DFT results

When Cd2Pb3SnS6 (space group P3m1) is calculated with PBEsol, the m_h* (harmonic average over directions) is 0.239 m0, the Voigt–Reuss–Hill shear modulus is 29.34 GPa, the E_VRH is 76.85 GPa, the C11 is 101.8 GPa and the C12 is 47.55 GPa. When ScWN3 (space group R3c) is calculated with vdW-DF3-opt1 (remark: without LO-TO splitting), the maximum zone-center phonon frequency (no LO-TO splitting) is 940 cm⁻¹. When C18H12N2Se2 (space group C2) is calculated with r²SCAN+D3(BJ), the cell volume per atom is 10.9 Å³/atom. When Cs2Ca2AsSb (space group P4mm) is calculated with PBEsol, the electron effective mass m* is 0.22 m0.